DFT results

| crystal | space group | system | method | result |
|---|---|---|---|---|
| ordered In$_{0.5}$Al$_{0.5}$N | P3m1 | (11-20) surface plane, 5.0 Å film | PBEsol | mean distance to the nearest neighbour 1.934 Å; distance between the film's outermost nuclei 3.762 Å; shortest distance between two atoms 1.793 Å |
| Al$_{6}$C$_{3}$S$_{2}$Se | - | slab cut parallel to the (10-10) plane, about 10 Å thick ({11-20} on the underlying hexagonal axes), with Sc for the outermost Al | PBEsol | mean distance to the nearest neighbour 2.036 Å; height between the outermost atoms 9.507 Å; distance from a replaced site to the nearest atom of the rest of the film 1.948 Å |
| As$_{2}$Nb | C2/m | (100) surface plane, 4.1 Å film | PBE | mean distance to the nearest neighbour 2.566 Å; distance between the film's outermost nuclei 3.314 Å; shortest distance between two atoms 2.536 Å |
| SeTeW | P-3m1 | two-dimensional structure, 2 layers | rev-vdW-DF2 | mean distance to the nearest neighbour 2.615 Å; height between the outermost atoms 10.48 Å; mean spacing of the layers 7.047 Å |
| SrCl2 | Pnnm | (010) surface, 16.6 Å film | PBEsol | mean distance to the nearest neighbour 2.842 Å; distance between the film's outermost nuclei 15.56 Å; shortest distance between two atoms 2.788 Å |
| NiSi | Pmmn | (001) surface plane, 14.0 Å film | PBEsol | mean distance to the nearest neighbour 2.328 Å; distance between the film's outermost nuclei 12.54 Å; shortest distance between two atoms 2.321 Å |
| Sc$_{2}$Si$_{3}$Y$_{2}$ | P-6m2 | (11-20) surface plane, 9.4 Å film | PBEsol | mean distance to the nearest neighbour 2.636 Å; distance between the film's outermost nuclei 7.873 Å; shortest distance between two atoms 2.501 Å |
| NbO$_{5}$Ta | Cm | (010) surface plane, 9.6 Å film | PBE | mean distance to the nearest neighbour 1.881 Å; distance between the film's outermost nuclei 8.685 Å; shortest distance between two atoms 1.786 Å |
| Mg2HgZnSe4 | Cm | (010) surface, 6.3 Å film | PBEsol | mean distance to the nearest neighbour 2.482 Å; distance between the film's outermost nuclei 4.630 Å; shortest distance between two atoms 2.371 Å |
| CaSr3 | Pm-3m | (111) surface, 10.2 Å film | PBE | mean distance to the nearest neighbour 4.080 Å; distance between the film's outermost nuclei 6.689 Å; shortest distance between two atoms 4.033 Å |
| hexagonal close-packed Zn | - | (10-10) surface plane, 9.0 Å film | PBEsol | mean distance to the nearest neighbour 2.586 Å; distance between the film's outermost nuclei 6.993 Å; shortest distance between two atoms 2.586 Å |
| ordered CaZnS$_{1.5}$Se$_{0.5}$ | P3m1 | (11-20) surface plane, 8.3 Å film | PBE | mean distance to the nearest neighbour 2.460 Å; distance between the film's outermost nuclei 6.855 Å; shortest distance between two atoms 2.271 Å |
| epsilon-InSe | - | two-dimensional structure, 3 layers | PBE+D3(BJ) | mean distance to the nearest neighbour 2.659 Å; height between the outermost atoms 21.97 Å; mean spacing of the layers 8.295 Å |
| In5GaSe6 | Cm | sheet, 1 layer | PBE+D3(BJ) | mean distance to the nearest neighbour 2.599 Å; height between the outermost atoms 5.294 Å; lattice constant a 6.900 Å |
| ClK$_{2}$PPb | Cmmm | (100) surface plane, 9.8 Å film | r²SCAN | mean distance to the nearest neighbour 2.916 Å; distance between the film's outermost nuclei 7.213 Å; shortest distance between two atoms 2.591 Å |
| ordered GeS$_{0.75}$Se$_{1.25}$ | C2 | (100) surface plane, 15.3 Å film | PBE | mean distance to the nearest neighbour 2.315 Å; distance between the film's outermost nuclei 15.40 Å; shortest distance between two atoms 2.228 Å |